[r2SCAN meta-GGA] Nb₃W₃Mo₂ intermetallic (Immm, orthorhombic), (010) surface plane, 9.0 Å thick layer: average DOS within approximately ±0.2 eV of the Fermi level = 0.657 states/eV per atom
[r2SCAN meta-GGA] Ti₄Nb₄Zn intermetallic (I4/mmm, tetragonal), (100) surface plane, 9.4 Å thick layer: average DOS within approximately ±0.2 eV of the Fermi level = 1.244 states/eV per atom
[HSE06 hybrid DFT] IrGe (iridium germanide) (Pnma, orthorhombic), (100) surface plane, 11.1 Å thick layer (remark: doubtful): average DOS within approximately ±0.2 eV of the Fermi level = 0.368 states/eV per atom
[HISS] Fe₂Ge (iron germanide), (110)-oriented slab, thickness ≈ 11 Å, Ru substituted for the outermost Fe: average DOS within approximately ±0.2 eV of the Fermi level = 0.342 states/eV per atom, spin polarisation in the vicinity of the Fermi level = -13.49 %, maximum local spin moment = 3.025 Bohr magnetons
[r²SCAN+D3(BJ)] Y₃AgZn₂ intermetallic (P4/mmm, tetragonal): average DOS within approximately ±0.2 eV of the Fermi level = 0.774 states/eV per atom
[GGA-PBEsol] CePdSb (cerium palladium antimonide) (P6₃/mmc, hexagonal), (112̄0) surface plane, 9.1 Å thick layer: average DOS within approximately ±0.2 eV of the Fermi level = 3.015 states/eV per atom, spin polarisation in the vicinity of the Fermi level = 92.06 %, maximum local spin moment = 0.945 Bohr magnetons
[r2SCAN meta-GGA] Ti3TaRu2 (P4/mmm), (110) surface, 6.5 Å film: average DOS within approximately ±0.2 eV of the Fermi level = 0.731 states/eV per atom
[r2SCAN meta-GGA] NiCuAl₃ intermetallic (R3m, rhombohedral): average DOS within approximately ±0.2 eV of the Fermi level = 0.368 states/eV per atom
[GGA-PBEsol] Ru5Ir4 (I4/mmm), (100) surface, 12.1 Å film: average DOS within approximately ±0.2 eV of the Fermi level = 1.139 states/eV per atom
[HSEsol] Sc₃CuAl₂ intermetallic, (101)-oriented slab, film thickness ~12 Å, {310}-oriented with respect to the parent cubic axes, Mg in place of the outermost Al: average DOS within approximately ±0.2 eV of the Fermi level = 0.575 states/eV per atom
[vdW-DF3-opt2] ScHfIrCu (F-43m), (110) surface, 9.1 Å film: average DOS within approximately ±0.2 eV of the Fermi level = 0.705 states/eV per atom
[HSE06 hybrid DFT] MgIn₂P₂ (magnesium indium phosphide) (P6₃/mmc, hexagonal), (101̄0) surface plane, 6.8 Å thick layer: average DOS within approximately ±0.2 eV of the Fermi level = 0.631 states/eV per atom